Ga$_6$Ba$_2$SiGe (Amm2, #38)
functional: MS0
remark: doubtful: it includes the strain energy of another functional's geometry
formation energy: -0.39 eV/atom

SrAu4In (F-43m)
functional: BEEF-vdW
formation energy: -0.41 eV/atom

Ni$_7$Fe$_2$ (P-31m, #162)
functional: HSE06 hybrid DFT
remark: doubtful: it includes the strain energy of another functional's geometry
formation energy: -0.11 eV/atom

SnMg$_4$Te$_2$Se$_3$ (Cm, #8)
functional: vdW-DF2
remark: doubtful: it includes the strain energy of another functional's geometry
formation energy: -1.02 eV/atom

Pd$_3$Au$_4$Fe$_2$ (C2/m, #12)
functional: BLYP
remark: doubtful: it includes the strain energy of another functional's geometry
formation energy: 0.05 eV/atom

Sc2Hf3ZrAl6 (Imm2)
functional: HSE06 hybrid DFT
remark: doubtful: it includes the strain energy of another functional's geometry
formation energy: -0.42 eV/atom

BiSn$_2$Ag$_{12}$Sb (I4/mmm, #139)
functional: mBEEF
formation energy: 0.00 eV/atom

AlCu$_3$Co (I4mm, #107)
functional: SevenNet-0 (machine-learned potential)
remark: doubtful: it relaxed to a cell whose proportions differ from the given one's by over 8%
formation energy: -0.03 eV/atom